Q: What does DFT-r2SCAN give for Pd3P (Pnma)?
A: The second-order elastic constant C11 is 198 GPa, the second-order elastic constant C12 is 146 GPa, the second-order elastic constant C13 is 162 GPa, the second-order elastic constant C22 is 223 GPa, the second-order elastic constant C23 is 109 GPa and the second-order elastic constant C33 is 205 GPa.

Q: What does DFT-r2SCAN give for Li15Ge4 (I-43d)?
A: The second-order elastic constant C11 is 46.2 GPa, the second-order elastic constant C12 is 20.8 GPa and the second-order elastic constant C44 is 27.9 GPa.

Task: estimate the DFT-r2SCAN result for W5Ta (C2/m, #12).
Answer: second-order elastic constant C44 133 GPa, second-order elastic constant C55 141 GPa, second-order elastic constant C66 132 GPa, second-order elastic constant C15 12.6 GPa, second-order elastic constant C25 0.3 GPa and second-order elastic constant C35 -13.0 GPa

Q: What does DFT-r2SCAN give for Au5HfSc4 (P4/mmm, #123)?
A: The second-order elastic constant C11 is 156 GPa, the second-order elastic constant C12 is 102 GPa, the second-order elastic constant C13 is 105 GPa, the second-order elastic constant C33 is 158 GPa, the second-order elastic constant C44 is 53.9 GPa and the second-order elastic constant C66 is 52.7 GPa.

Q: What does r2SCAN+rVV10 give for Sn5TeSe5 (C2/m, #12)?
A: The second-order elastic constant C46 is -0.2 GPa.

Q: What does DFT-r2SCAN give for RuNb2Te4 (C2/m, #12)?
A: The second-order elastic constant C11 is 160 GPa, the second-order elastic constant C12 is 55.0 GPa, the second-order elastic constant C13 is 40.7 GPa, the second-order elastic constant C22 is 144 GPa, the second-order elastic constant C23 is 60.9 GPa and the second-order elastic constant C33 is 189 GPa.

Task: estimate the DFT-r2SCAN result for InPd8Sb2 (C2/m, #12).
Answer: second-order elastic constant C44 52.4 GPa, second-order elastic constant C55 20.3 GPa, second-order elastic constant C66 45.9 GPa, second-order elastic constant C15 -8.0 GPa, second-order elastic constant C25 9.4 GPa and second-order elastic constant C35 10.6 GPa

Q: What does DFT-r2SCAN give for V3AsTe3 (P6_3/m, #176)?
A: The second-order elastic constant C11 is 82.2 GPa, the second-order elastic constant C12 is 18.2 GPa, the second-order elastic constant C13 is 20.6 GPa, the second-order elastic constant C33 is 108 GPa and the second-order elastic constant C44 is 44.8 GPa.